1. a 6-atom Sn cluster on monolayer 1T-HfS2, lowest heaped or upright form: r2SCAN+rVV10 shortest Sn-Sn distance in the cluster 2.89 Å, shortest adsorbate–S(surface) distance 3.31 Å, Bader charge transfer from the cluster to the support (positive when the cluster loses electrons) 0.22 e, net spin magnetization of the cluster by Hirshfeld partitioning 0.0 μ_B, energy to detach the cluster from the support with its shape held frozen (positive if bound) 0.63 eV
2. Ag(111)-supported Sn3 cluster, lowest heaped or upright form: r2SCAN+rVV10 shortest Sn-Sn distance in the cluster 2.80 Å, shortest adsorbate–Ag(surface) distance 2.75 Å, Bader charge transfer from the cluster to the support (positive when the cluster loses electrons) 0.30 e, net spin magnetization of the cluster by Hirshfeld partitioning 0.0 μ_B, energy to detach the cluster from the support with its shape held frozen (positive if bound) 3.84 eV